Calculated properties

- In-Ga-Zn oxide (amorphous, 1:1:4 metal atomic ratio), Zn atom (with a share of the trapped electrons; neighbours O at 1.98, 2.04 and 2.13 Å; nearest metal Ga at 2.56 Å; 1.64 Å from the defect) at an O vacancy with one H 2.1 Å away (charge -1; as H on metal; the missing O was bonded to 1 Ga and 2 Zn; the metals nearest to the vacant site are Ga at 1.5 Å, Zn at 1.6 Å, Zn at 1.9 Å, Ga at 3.3 Å and Zn at 3.4 Å): LAK ΔSCF on r2SCAN geometries (remark: not checked against measurements; a learned potential made the glass; it may ionize in a larger cell; metals trap two of the electrons, and in HSE06 such forms are almost never as stable as charge +1; without the cell's charged background, about 0.2 eV higher per unit of positive charge) ΔE_B(Zn 2p) with respect to the pristine-film Zn average 0.15 eV
- amorphous In-Ga-Zn oxide (In:Ga:Zn = 1:3:6), Zn atom (with a share of the trapped electrons; neighbours O at 1.94, 1.95 and 2.01 Å; nearest metal In at 2.56 Å; 3.58 Å from the defect) at interstitial H (charge -1; as a hydroxyl; nearest metals Zn at 2.3 Å, Zn at 2.4 Å, Ga at 2.6 Å, Zn at 2.6 Å and In at 3.0 Å): LAK ΔSCF on r2SCAN geometries (remark: not checked against measurements; a learned potential made the glass; metals trap two of the electrons, and in HSE06 such forms are almost never as stable as charge +1; includes a lasting rearrangement of the glass; without the cell's charged background, about 0.2 eV higher per unit of positive charge) ΔE_B(Zn 2p) with respect to the pristine-film Zn average -0.37 eV